{"compound": "reaction Si2H6* → 2 SiH3* on Si-terminated NiSi2(111) precovered with 5.2 CH2CHCH2 per nm²", "system": "1.15 nm² cell", "method": "r2SCAN+rVV10//rev-vdW-DF2", "remark": "the same calculation in rev-vdW-DF2 missed its lab check on clean surfaces' barriers; the surface itself rearranges; the layer has a lower arrangement that the search missed; counts from the reactant's rearranged layer; the search may have missed a lower arrangement of the layer; no saddle, and the path may rise further", "energy of the proposed path's top above the separately adsorbed products [eV]": 3.38}
{"compound": "*O3 → *O2 + *O on Ir(211) predosed with oxygen to 9.1 atoms nm⁻²", "system": "1.09 nm² cell", "method": "rev-vdW-DF2", "remark": "this method missed its lab check on clean surfaces' barriers; the layer rearranges into a higher form than its reference, and a lower one may exist; the layer has a lower arrangement that the search missed; the search may have missed a lower arrangement of the layer; no saddle, as the path falls straight to the products", "energy of the proposed path's top above the separately adsorbed products [eV]": 2.60}
{"compound": "the reaction AlH(CH3)2* → AlH(CH3)* + CH3* on Al-terminated RuAl(100) precovered with 3.1 (Cp) per nm²", "system": "1.61 nm² cell", "method": "optB88-vdW//rev-vdW-DF2", "remark": "the same calculation in rev-vdW-DF2 missed its lab check on clean surfaces' barriers; no saddle, and the path may rise further", "energy of the proposed path's top above the separately adsorbed products [eV]": 0.60}
{"compound": "the reaction Si2H6* → SiH3SiH2* + H* on Si-terminated NbSi2(10-12) precovered with 7.8 CH3O per nm²", "system": "1.53 nm² cell", "method": "optB88-vdW//rev-vdW-DF2", "remark": "the same calculation in rev-vdW-DF2 missed its lab check on clean surfaces' barriers; the surface itself rearranges; an adsorbed state may be short-lived; the barrier may be far too high, as the top wasn't joined to the reactant; no saddle, as the path falls straight to the products", "energy of the proposed path's top above the separately adsorbed products [eV]": 0.54}